crystal, symmetry, method, remark, result
CaSrAsI, "R3m, no. 160", HSE06, -, theoretical VBM–CBM gap 2.26 eV
AlIn2P2As, "Cm, no. 8", r2SCAN, -, V/N 24.7 Å3/atom
Cu2SrSi2, "I4/mmm, no. 139", HSE06, -, mean density of states in a window of roughly ±0.2 eV centred on E_F 0.266 states/eV per atom
Al2NP, "P3m1, no. 156", GAM, without LO-TO splitting, ω_max(Γ) 627 cm⁻¹